DFT results

Formula; Symmetry; System; Method; Remark; Result
3C-silicon carbide; -; silicon monovacancy (VSi), spin state with total moment 2 μB for defect charge 0 and 3 μB for defect charge -1, metastable form of the defect at charge 0; HSE06 + one-dimensional multiphonon theory; "may be a broken-symmetry spin state; other routes probably dominate; such values missed their lab check badly, and real capture can be far faster"; "direct multiphonon hole capture cross-section at 300 K, charge state -1 2.1e-20 cm²; direct multiphonon hole capture cross-section at 150 K, charge state -1 2.3e-20 cm²; direct multiphonon hole capture cross-section at 450 K, charge state -1 3.5e-20 cm²; direct multiphonon hole capture coefficient at 300 K for the defect in charge state -1 1.9e-13 cm³/s; thermal activation energy of σp near 300 K, hole capture by the defect in charge state -1 0.02 eV"
InGaZnO4; P2/m; Li on Zn's site, with its cations ordered, net spin 1 μB at charge 0 and 0 μB at charge -1; HSE06 + one-dimensional multiphonon theory; "the carrier changes its orbital on the way; from an extrapolated curve; other routes probably dominate; near or past the s-wave limit, so it only shows fast capture; such values missed their lab check badly, and real capture can be far faster"; "direct multiphonon hole capture cross-section at 300 K, charge state -1 7.3e-16 cm²; direct multiphonon hole capture cross-section at 150 K, charge state -1 2.6e-16 cm²; direct multiphonon hole capture cross-section at 450 K, charge state -1 1.1e-15 cm²; direct multiphonon hole capture coefficient at 300 K for the defect in charge state -1 6e-09 cm³/s; thermal activation energy of σp near 300 K, hole capture by the defect in charge state -1 0.03 eV"
c-indium oxide; -; copper substituting for indium (CuIn), In site type: 6 × O at mean 2.19 Å, spin polarization 2 μB at q = 0 and 1 μB at q = -1, metastable minimum used for q = 0; HSE06 + one-dimensional multiphonon theory; "the host also self-traps holes; other routes probably dominate; near or past the s-wave limit, so it only shows fast capture; such values missed their lab check badly, and real capture can be far faster"; "direct multiphonon hole capture cross-section at 300 K, charge state -1 7.2e-15 cm²; direct multiphonon hole capture cross-section at 150 K, charge state -1 7e-15 cm²; direct multiphonon hole capture cross-section at 450 K, charge state -1 8.9e-15 cm²; direct multiphonon hole capture coefficient at 300 K for the defect in charge state -1 3.8e-08 cm³/s; thermal activation energy of σp near 300 K, hole capture by the defect in charge state -1 0.01 eV"
monoclinic zirconia; P2₁/c; aluminum substituting for zirconium (AlZr), overall spin moment 1 μB when the defect charge is 0, 0 μB when it is -1; DD-r²SCAN + one-dimensional multiphonon theory with HSE06 coupling; "the same atoms are lower as another defect; the host also self-traps holes; from an extrapolated curve; near or past the s-wave limit, so it only shows fast capture; such values missed their lab check badly, and real capture can be far faster"; direct multiphonon hole capture cross-section at 300 K, charge state -1 8.5e-13 cm²
monoclinic HfO2; P21/c; interstitial Rh, net spin 1 μB at charge +4 and 0 μB at charge +3; HSE06 + one-dimensional multiphonon theory; "an unsure charge correction; the host also self-traps holes; the repulsion is overstated; such values missed their lab check badly, and real capture can be far faster"; "direct multiphonon hole capture cross-section at 300 K, charge state +3 1.6e-23 cm²; direct multiphonon hole capture cross-section at 450 K, charge state +3 3.6e-22 cm²; direct multiphonon hole capture coefficient at 300 K for the defect in charge state +3 1.1e-16 cm³/s; thermal activation energy of σp near 300 K, hole capture by the defect in charge state +3 0.21 eV"
β-silicon nitride; P6₃/m; hydrogen–phosphorus defect pair (Hᵢ–P_Si), overall spin moment 0 μB when the defect charge is 0, 1 μB when it is -1; DD-r²SCAN + one-dimensional multiphonon theory with HSE06 coupling; "it has rearranged away from the named sites; one charge is never the lowest (negative U); the carrier changes its orbital on the way; from an extrapolated curve; such values missed their lab check badly, and real capture can be far faster"; electron trapping cross-section at 300 K, direct multiphonon mechanism, trap charge 0 before capture 6.1e-15 cm²
α-quartz silica; P3₂21; gallium substituting for silicon (GaSi), overall spin moment 1 μB when the defect charge is 0, 0 μB when it is -1; DD-r²SCAN + one-dimensional multiphonon theory with HSE06 coupling; "from an extrapolated curve; other routes probably dominate; near or past the s-wave limit, so it only shows fast capture; such values missed their lab check badly, and real capture can be far faster"; direct multiphonon hole capture cross-section at 300 K, charge state -1 1.5e-16 cm²
beta-gallium oxide; C2/m; interstitial nitrogen (Nᵢ), spin state with total moment 1 μB for defect charge +2 and 2 μB for defect charge +1, metastable form of the defect at charge +2; DD-r²SCAN + one-dimensional multiphonon theory with HSE06 coupling; "other routes probably dominate; depends on where the coupling is taken; such values missed their lab check badly, and real capture can be far faster"; electron trapping cross-section at 300 K, direct multiphonon mechanism, trap charge +2 before capture 2.3e-21 cm²